Formula  Space group  Functional  Result
CsAg  P2$_1$3  DFT-r2SCAN  energy of formation 0.2 eV per atom
(010) PtSnTe surface  Pca2$_1$  DFT-r2SCAN  surface energy 0.5 J/m²
Ra$_3$Ge$_2$Si$_2$Se  Pnma  DFT-HSE06  theoretical least direct gap 1.86 eV; theoretical band gap with spin-orbit coupling 1.83 eV
CsCu$_2$VS$_4$  Ama2  DFT-HSE06  theoretical least direct gap 2.31 eV; theoretical band gap with spin-orbit coupling 2.15 eV